{"formula": "Ga3Al5PAs7", "sg": "R3m", "case": "external pressure of 3 GPa", "xc": "r²SCAN", "electron effective mass [electron masses]": 0.33}
{"formula": "BaHfPd2Sb2", "sg": "P-3m1", "xc": "r²SCAN", "volume [Å³ per atom]": 24.7}
{"formula": "Co3Cu3Sn2", "sg": "Pmmm", "case": "-2% [010] uniaxial strain", "xc": "GGA-PBEsol", "magnetic moment [μB per atom]": 0.09}
{"formula": "InGaS3", "sg": "Cmc2_1", "xc": "PET-OMAD-S+D3(BJ) (machine-learned potential)", "volume [Å³ per atom]": 21.1}
{"formula": "Rb2AgAsF6", "sg": "Fm-3m", "xc": "r²SCAN", "formation energy [eV per atom]": -2.33}
{"formula": "Cd5HgO6", "sg": "C2/m", "case": "+0.8% biaxial strain in the (001) plane", "xc": "r²SCAN", "volume [Å³ per atom]": 13.5}
{"formula": "Mg6MnAs2", "sg": "P-62m", "case": "+1.5% uniaxial deformation along [0001], cell otherwise fixed", "xc": "GGA-PBEsol", "mean distance to the nearest neighbour [Å]": 2.771, "shortest distance from As to its first shell of neighbours [Å]": 2.710, "longest distance from As to its first shell of neighbours [Å]": 2.974}
{"formula": "SiBi4Te7", "sg": "P-3m1", "case": "+1.5% isotropic strain within the (0001) plane", "xc": "GFN1-xTB (tight binding)", "energy relative to the unstrained cell [meV/atom]": 0.609, "mean in-plane stress, positive in tension [GPa]": 0.227}
{"formula": "Cd5Hg3S8", "sg": "P3m1", "case": "P3m1 order with 25% unlike pairs", "xc": "BEEF-vdW", "formation energy [eV per atom]": -0.45}
{"formula": "pentaerythritol (C5H12O4)", "xc": "r²SCAN+rVV10", "electron effective mass [electron masses]": 0.81}
{"formula": "LiYRhSb", "sg": "F-43m", "xc": "SevenNet-0 (machine-learned potential)", "shear modulus (Hill average) [GPa]": 22.00, "Young's modulus (Hill average) [GPa]": 61.88, "elastic constant C11 [GPa]": 121.5, "elastic constant C12 [GPa]": 105.0, "elastic constant C44 [GPa]": 41.33, "Poisson's ratio (Hill average)": 0.407}
{"formula": "BaSrLa2N2O2", "sg": "R3m", "case": "R3m-type order, 20% pairs of dissimilar atoms", "xc": "SevenNet-l3i5 (machine-learned potential)", "energy relative to the R3m order with 40% unlike pairs [meV/atom]": 8.531}